First-principles data

crystal & system & theory & result \\
\hline
gaseous Te(SiH3) & name: (silyl)tellurium & ωB97M-V//ωB97X-D3(BJ) & Te 5p share of the extra electron's orbital in the relaxed anion 92 %; H 1s share of the extra electron's orbital in the relaxed anion 5 %; root-mean-square radius of the extra electron's orbital in the relaxed anion 1.8 Å \\
gaseous TeMe(SMe) & name: (methanethiolato)(methyl)tellurium & ωB97M-V//ωB97X-D3(BJ) & Te 5p share of the extra electron's orbital in the relaxed anion 55 %; S 3p share of the extra electron's orbital in the relaxed anion 37 %; root-mean-square radius of the extra electron's orbital in the relaxed anion 2.4 Å \\
gaseous Te(CF3)2 & name: bis(trifluoromethyl)tellurium & ωB97M-V//ωB97X-D3(BJ) & Te 5p share of the extra electron's orbital in the relaxed anion 44 %; C 2s share of the extra electron's orbital in the relaxed anion 16 %; C 2p share of the extra electron's orbital in the relaxed anion 15 %; F 2p share of the extra electron's orbital in the relaxed anion 11 %; Te 5s share of the extra electron's orbital in the relaxed anion 7 %; share of the extra electron's orbital in the relaxed anion that lies outside the free atoms' occupied shells 8 % \\
gaseous TeOF2 & name: difluorooxotellurium & ωB97M-V//ωB97X-D3(BJ) & Te 5p share of the extra electron's orbital in the relaxed anion 62 %; O 2p share of the extra electron's orbital in the relaxed anion 27 %; F 2p share of the extra electron's orbital in the relaxed anion 9 %; root-mean-square radius of the extra electron's orbital in the relaxed anion 1.7 Å \\
gaseous TeOCl2 & name: dichlorooxotellurium & ωB97M-V//ωB97X-D3(BJ) & Te 5p share of the extra electron's orbital in the relaxed anion 58 %; O 2p share of the extra electron's orbital in the relaxed anion 27 %; Cl 3p share of the extra electron's orbital in the relaxed anion 13 %; root-mean-square radius of the extra electron's orbital in the relaxed anion 1.9 Å \\
gaseous TeH(SH) & name: hydrido(sulfanyl)tellurium & ωB97M-V//ωB97X-D3(BJ) & Te 5p share of the extra electron's orbital in the relaxed anion 56 %; S 3p share of the extra electron's orbital in the relaxed anion 39 %; root-mean-square radius of the extra electron's orbital in the relaxed anion 2.4 Å \\
gaseous Te(CF3) & name: (trifluoromethyl)tellurium & ωB97M-V//ωB97X-D3(BJ) & Te 5p share of the extra electron's orbital in the relaxed anion 95 %; root-mean-square radius of the extra electron's orbital in the relaxed anion 1.7 Å \\
gaseous Te(vinyl) & name: vinyltellurium & ωB97M-V//ωB97X-D3(BJ) & Te 5p share of the extra electron's orbital in the relaxed anion 88 %; C 2p share of the extra electron's orbital in the relaxed anion 11 %; root-mean-square radius of the extra electron's orbital in the relaxed anion 1.9 Å \\
gaseous TeMeCl & name: chloro(methyl)tellurium & ωB97M-V//ωB97X-D3(BJ) & Te 5p share of the extra electron's orbital in the relaxed anion 69 %; Cl 3p share of the extra electron's orbital in the relaxed anion 26 %; root-mean-square radius of the extra electron's orbital in the relaxed anion 2.1 Å \\
gaseous Te(OH)(OiPr) & name: hydroxo(isopropoxo)tellurium & ωB97M-V//ωB97X-D3(BJ) & Te 5p share of the extra electron's orbital in the relaxed anion 90 %; O 2p share of the extra electron's orbital in the relaxed anion 8 %; root-mean-square radius of the extra electron's orbital in the relaxed anion 1.7 Å \\